Simulation summary

According to r²SCAN, the point defect Ar_Al in AlNi (Pm-3m, No. 221) (remark: not checked against measurements) has a formation energy relative to the most stable Ar site in the extreme Ni-rich limit, where a native defect has zero formation energy of 0.00 eV, a formation energy relative to the most stable Ar site in the extreme Al-rich limit, where a native defect has zero formation energy of 0.80 eV and a ΔE_f relative to the most stable Ar site (midpoint chemical potentials) of 0.00 eV.